When LiZr₂Pb in Fm3̄m, cubic is calculated with r2SCAN meta-GGA, the atomic volume is 21.4 Å^3/atom.
When SrCu₂Ge₂ in I4/mmm, tetragonal is calculated with r2SCAN meta-GGA, the phonon-limited resistivity at room temperature along the most conductive direction (r2SCAN) is 7.96 μΩ·cm.
We ran r2SCAN+rVV10 on SrCaAs₂ in P6̄2m, hexagonal and found that its net spin moment is 0.00 Bohr magnetons per atom.
We ran r2SCAN+rVV10 on BaB2O4 in C2 (remark: without LO-TO splitting) and found that its ω_max(Γ) is 1465 cm-1.
We ran r2SCAN meta-GGA on NaMg₂Se₂Cl in Cmc2₁, orthorhombic and found that its total (electronic + ionic) dielectric constant is 6.2.
When In₂TeSe in P6̄m2, hexagonal is calculated with r2SCAN+rVV10, the heat of formation is -0.53 eV/atom.
We ran r2SCAN meta-GGA on RbLuF4 in Cmcm and found that its net spin moment is 0.00 Bohr magnetons per atom.
We ran r2SCAN+U+rVV10 on SrMnBr4 in P2/m (remark: or more) and found that its largest principal effective mass of holes is 50 mₑ.
When HgInF4 in P-1 is calculated with r2SCAN, on the structure from HSE06, the high-frequency dielectric constant calculated with r2SCAN is 2.56.
When AlWO4 in C2/m is calculated with r2SCAN+D4, the calculated EP at the smallest direct gap is 0.00 eV and the calculated absorption onset relative to the band gap is 0.11 eV.
We ran r2SCAN meta-GGA on AgCuI₂ in Pccm, orthorhombic and found that its electron DOS mass is 0.24 mₑ, its m*e along the lightest axis is 0.24 mₑ, its heaviest principal electron mass is 0.25 mₑ, its energy separation to the next conduction band at the CBM is 1.31 eV, its hole density-of-states effective mass is 1.45 mₑ and its hole effective mass in the lightest direction is 0.95 mₑ.
When NaCdSb in Pnma, orthorhombic is calculated with HSE06 hybrid DFT, the calculated bandgap is 0.61 eV.